{"compound": "clean (001)-oriented C54 TiSi2 surface", "system": "surface Ti atom (bonded to 6 Si, and to 2 F of the adsorbate; level with the adsorbate-free surface's top heavy atom) beside intact adsorbed MoF6, surface concentration Γ = 0.64 nm⁻²", "method": "r2SCAN ΔSCF on r2SCAN+rVV10 geometries", "remark": "its lab check passed, but had no case like this; the thin slab distorts; the surface is metastable, as it has a lower form; partly dissociated, with a bond stretched by over 18%; its calibration, in a metal, may not carry over; at best metastable, as a reacted form is lower; a bond of the surface opens", "core-level Ti 2p3/2 binding energy (from the Fermi level, calibrated to one measured line) [eV]": 454.34}
{"compound": "bare TiN(100)", "system": "surface Ti atom (bonded to 5 N, and to C of the adsorbate; 0.1 Å below the adsorbate-free surface's top heavy atom) beside intact adsorbed (benzene)(1,3-cyclohexadiene)ruthenium, coverage 0.86 per nm²", "method": "r2SCAN ΔSCF on r2SCAN+rVV10 geometries", "remark": "its lab check passed, but had no case like this; partly dissociated, with a bond stretched by over 18%; its calibration, in a metal, may not carry over", "core-level Ti 2p3/2 binding energy (from the Fermi level, calibrated to one measured line) [eV]": 454.80}